{"compound": "C6H8Al2O4", "space_group": "P-1", "method": "G0W0+BSE", "binding energy of the lowest direct exciton [eV]": 1.398, "energy of the lowest bright exciton [eV]": 4.411, "refractive index at 589 nm with excitons": 1.777}
{"compound": "Co-Ni-Cu compound CoNi2Cu5", "space_group": "C2/m", "method": "r²SCAN", "density of states within about 0.2 eV of the Fermi level [states/eV per atom]": 0.729, "spin polarisation near the Fermi level [%]": -55.06, "largest spin moment on one atom [μB]": 1.975}
{"compound": "6H-ZnS", "space_group": "P63mc", "system": "+2% biaxial strain in the (10-10) plane", "method": "PBEsol0", "computed smallest direct gap [eV]": 3.616, "experiment": "unstrained ZnS (6H, P63mc): band gap 3.84 eV"}
{"compound": "zirconium cobalt selenide Zr4CoSe8", "space_group": "C2/m", "method": "HSE06", "computed band gap [eV]": 0.00}
{"compound": "manganese aluminum silicide Mn2Al2Si", "space_group": "P-3m1", "method": "r²SCAN+SOC", "magnetic moment [μB/atom]": 0.96}
{"compound": "C16H4Cl4N4", "space_group": "P-1", "method": "HSE06+D3", "computed band gap [eV]": 2.36}
{"compound": "Ru-Rh-Co compound RuRhCo6", "space_group": "Pmm2", "method": "r²SCAN", "remark": "doubtful: it includes the strain energy of another functional's geometry", "formation energy [eV/atom]": 0.11}
{"compound": "lanthanum cobalt platinum silicide LaCoPtSi2", "space_group": "P4/nmm", "method": "r²SCAN", "elastic constant C13 [GPa]": 106.9, "elastic constant C33 [GPa]": 194.6, "elastic constant C44 [GPa]": 72.74, "largest spin moment on one atom [μB]": 0.817, "Poisson's ratio (Hill average)": 0.302, "longitudinal speed of sound in a polycrystal [km/s]": 5.068}
{"compound": "ordered AlAs0.2Sb0.8", "space_group": "I-4", "method": "GGA-PBEsol", "formation energy [eV/atom]": -0.17}
{"compound": "ordered Cd0.5Hg0.5Se", "space_group": "Imma", "method": "GGA-PBEsol", "density of states within about 0.4 eV of the Fermi level [states/eV per atom]": 0.259, "energy relative to the P4/mmm order [meV/atom]": 2.796}
{"compound": "Y-Pd-Al compound YPd5Al4", "space_group": "P4/mmm", "system": "-1.5% uniaxial strain along [100]", "method": "HSE06", "remark": "doubtful: differences from other cells or methods may come from unequal k-meshes, smearings or other settings", "energy relative to the unstrained cell [meV/atom]": 0.619, "uniaxial stress, positive in tension [GPa]": -1.039}
{"compound": "ordered Si0.5Ge0.4Sn0.1", "space_group": "Imm2", "method": "HSE06", "longest distance from Ge to its first shell of neighbours [Å]": 2.578}